crystal	case	method	remark	result
Pbcn-phase Hf₀.₅Zr₀.₅O₂ supercell with substitutional doping of 6.25 Al per 100 cations and 3.12 Cl per 100 anions	σ = 0, single SQS configuration, Hf₁₅Zr₁₅Al₂O₆₂Cl₂	r2SCAN+rVV10	-	cell volume divided by the number of cation sites 36.08 Å3
monoclinic HfO2(001) on amorphous SiO2	O vacancy (charge +2; 0.8 Å into the monoclinic HfO2 from the interface; nearest its centre are Hf at 2.1 Å, O at 2.3 Å and Hf at 2.4 Å) in a stack	PBEsol on HSE06 geometries	atoms' shifts narrowly missed their lab check; one small model of the interface	change in O 1s binding energy on introducing the defect (initial-state model, single atom, lower in value of 2 kinds of site 2.9 Å from the defect centre) 0.62 eV; defect-induced O 1s XPS binding energy shift in the initial-state approximation for the one atom of the higher-valued of 2 types located 2.9 Å from the center of the defect 0.71 eV; initial-state ΔBE(O 1s) due to the defect (single atom, 3rd highest ΔBE of 3 site types 3.1 Å from defect center) 0.66 eV; change in O 1s binding energy on introducing the defect (initial-state model, single-atom value, 2nd highest among 3 kinds of site 3.1 Å from the defect centre) 0.77 eV; defect-induced chemical shift of the oxygen 1s binding energy (initial state, one atom, highest value among 3 environments at 3.1 Å from the defect centre) 0.88 eV; defect-induced initial-state Hf 4f core-level shift for one atom 3.5 Å from the defect center 0.44 eV
amorphous In-Ga-Zn oxide (In:Ga:Zn = 2:1:2)	Ga atom (bonded to 5 O; 3.83 Å from the defect) at an O vacancy holding one H (charge -1; as H on metal; the missing O was bonded to 2 In and 2 Zn; nearest metals In at 2.0 Å, Zn at 2.0 Å, In at 2.1 Å, Zn at 2.3 Å and Ga at 3.4 Å)	HSE06 on r2SCAN geometries	such values missed their lab check; a learned potential made the glass; it may ionize in a larger cell; metals trap two of the electrons, and in HSE06 such forms are almost never as stable as charge +1; the sign means little, as η is near 1	C_Q(⁷¹Ga) -16.4 MHz
Mg/1T-PtSe₂ monolayer (single adatom)	-	transition-state theory on r2SCAN+rVV10	this method missed its lab check on barriers	site-to-site jump frequency per path along the easiest direction at 25 °C 8.2e+07 s⁻¹; site-to-site jump frequency per path along the easiest direction at 100 °C 7.9e+08 s⁻¹; site-to-site jump frequency per path along the easiest direction at 250 °C 1.1e+10 s⁻¹; site-to-site jump frequency per path along the easiest direction at 400 °C 4.4e+10 s⁻¹